{"compound": "shorted FeCAP made of (001)-oriented Pca21 ZrO2 and Cu(111) electrodes", "system": "8 cation planes thick, fcc Cu strained to fit the film, abrupt single-domain model, polarization counted from cubic fluorite", "method": "r2SCAN+rVV10", "remark": "not checked against measurements", "out-of-plane electric field E_film (negative if opposed to the polarization P) [MV/cm]": 1.9}
{"compound": "tetragonal P4mm BaTiO3(001) ferroelectric capacitor with Pd(001) electrodes under short-circuit boundary conditions", "system": "16 cation planes thick, ending in TiO2 below and BaO above, fcc Pd strained to fit the film, abrupt single-domain model, polarized toward the top interface, reached by spontaneous reversal from the opposite polarity", "method": "RPBE on r2SCAN+rVV10 geometries", "remark": "not checked against measurements", "out-of-plane electric field E_film (negative if opposed to the polarization P) [MV/cm]": 0.5}